Calculated properties

Ge1 N1 Zr3 (space group Cmcm)
functional: PET-OMAD-S (machine-learned potential)
atomic volume: 16.4 Å³ per atom

Bi1 Cu2 Sc1 Se4 (space group Fmm2)
functional: HSE06
atomic volume: 26.3 Å³ per atom

Au3 Cu2 Ge1 (space group Cmmm)
functional: BEEF-vdW
atomic volume: 16.6 Å³ per atom

Cd5 S4 Se1 (space group R3m), +1% biaxial strain in the (0001) plane
functional: PBEsol
atomic volume: 25.7 Å³ per atom

Cr1 Cu1 Se4 Sn1 (space group Imma)
functional: PBEsol
atomic volume: 21.5 Å³ per atom

Ba2HfZrSb4 (space group P2/m)
functional: r²SCAN
atomic volume: 32.5 Å³ per atom

Cl6 In2 K1 Y1 (space group R3), R3 order with 40% unlike pairs
functional: HSE06
remark: doubtful: it relaxed to a cell whose proportions differ from the given one's by over 8%
atomic volume: 34.6 Å³ per atom

K1 Ni2 Te2 (space group I4/mmm)
functional: HSE06
remark: doubtful: it relaxed to a cell whose proportions differ from the given one's by over 8%
atomic volume: 23.8 Å³ per atom